- adsorbate-free Co(0001), surface Co atom (bonded to H and 9 Co, and to N of the adsorbate; 0.2 Å above the adsorbate-free surface's top heavy atom) beside the adsorbed product of the step NH3 → NH2* + H* (NH3 dissociates at a bond to H), coverage 1.19 × 10¹⁴ cm⁻²: r2SCAN+rVV10 (remark: the product may have lower forms) bond length d(Co-H) 1.79 angstrom, shortest Co–Co bond 2.46 angstrom, longest Co–Co bond length 2.55 angstrom, d(Co–N_ads) 2.00 angstrom